Calculated properties

Q: What does LDA give for GaAl₄As₅ (Cm)?
A: The ΔHf is -0.46 eV per atom.